Calculated properties

N vacancy near the Si3N4/polar-GaN interfaces, Si3N4/GaN interface #1 (Ga-polar, (0001)), 5.5 Å on the amorphous Si3N4 side, bonded to 3 Si
functional: HSE06
remark: one site in one model; a metastable level; includes a wider rearrangement of the stack; the defect moves or rebonds away from this site; not converged with the cell's size; this method missed its lab check; includes rebonding
position of the vertical 0 → -1 level above the top of the valence band of GaN: 2.94 eV
reorganization energy in the final charge state, q = 0 → -1: 1.24 eV
position of the vertical -1 → 0 level above the top of the valence band of GaN: 1.18 eV
reorganization energy in the final charge state, q = -1 → 0: 0.53 eV
total mass-weighted displacement, 0/-1: 19.2 amu^½ Å